First-principles data

crystal  symmetry  system  functional  remark  result
Sc2GeTe  R3m  -  DFT-PBEsol  -  orientationally averaged ρλ figure of merit 37.29 10⁻¹⁶ Ω m²; in-plane ρ0 × λ (⊥ c) 41.04 10⁻¹⁶ Ω m²; c-axis resistivity scaling figure of merit (ρ0λ) 31.52 10⁻¹⁶ Ω m²; Poisson's ratio from the Hill-averaged bulk and shear moduli 0.291; polycrystalline longitudinal elastic wave velocity vl 4.759 km/s; transverse wave speed cT in a polycrystalline solid 2.585 km/s
intermetallic YHfPt4Ga2  P-6m2  -  DFT-PBEsol  -  calculated bandgap energy 0.00 eV
Heusler TiFe2Sn  -  -  DFT (LDA)  -  D(E) averaged from about 0.2 eV below to about 0.2 eV above EF 0.235 states/eV per atom; average band velocity magnitude at EF 1.579 10⁵ m/s
MgCd4Te5  I-4m2  -  hybrid DFT (HSE06)  without LO-TO splitting  highest phonon wavenumber at q = 0 (without LO–TO splitting) 268 cm-1
Cd2GaPN4  Pmn2_1  -  SOGGA11-X  -  calculated direct band gap 4.012 eV
intermetallic Ta4WRe  P4/mmm  -  hybrid DFT (HSE06)  -  atomic volume 17.0 A^3/atom
BaSbO3  R-3  -0.75% equibiaxial strain in (11-20)  HISS+SOC  -  lowest zone-center optical phonon frequency (negative if imaginary) 37.99 cm-1
intermetallic Pt2Cd  P-3m1  -  HSE12  -  calculated bandgap energy 0.00 eV
Cu2Al2S2TeSe  P1  -  DFT (r2SCAN)  -  direction-averaged optical dielectric constant 6.979; static refractive index n(0) averaged over directions 2.642
ZrSb2O6F2  P-3m1  -  SevenNet-0+D3(BJ) (machine-learned potential)  -  stiffness matrix element C44 23.86 GPa; Poisson's ratio from the Hill-averaged bulk and shear moduli 0.279
AuAlS2  C2  -  PET-OMAD-S (machine-learned potential)  -  enthalpy of formation -0.65 eV/atom
TiMnCoSn  F-43m  +3% biaxial strain in the (001) plane, other dimensions held  DFT (r2SCAN)  without LO-TO splitting  highest phonon wavenumber at q = 0 (without LO–TO splitting) 258 cm-1